First-principles data

AgCrOF4 (space group P4/n, tetragonal) / DFT (r2SCAN) / volume per atom 15 Å3/atom
orthorhombic Sb2S3 / r²SCAN's bands fitted to HSE06's (with spin-orbit coupling) / SOC-included HSE06 gap of the input bands 1.76 eV
RbTiO(NO3)3 (space group P21) / r²SCAN+rVV10 / ΔHf -1.2 eV atom⁻¹
K4Cu3O2(BO3) (space group P2_1/m, monoclinic) / r²SCAN+U, from the elastic constants / polycrystalline longitudinal sound velocity 4.02 km s⁻¹ / vt (polycrystal) 2.02 km s⁻¹ / Debye characteristic temperature from elastic data 254 K
BiSn4PTe4 (space group C2/m) / DFT (r2SCAN) / volume per atom 31 Å3/atom
IrSi4As2 (space group Cm) / DFT (r2SCAN) / total magnetic moment per atom 0.0 Bohr magnetons per atom
Li4PdH5 (space group I4/m, tetragonal) / DFT (r2SCAN) / ΔHf -0.4 eV atom⁻¹
FeZn3 (space group P63/mmc), (21-30) surface / DFT (r2SCAN) / specific surface energy 1.3 J m-2